Computed values

Calculations on interstitial O in zinc-blende CdTe (F-43m) with HSE06 yield a nearest-neighbour O–Te distance, charge state 0 of 1.92 Å and a nearest-neighbour O–Cd distance, charge state -2 of 2.23 Å.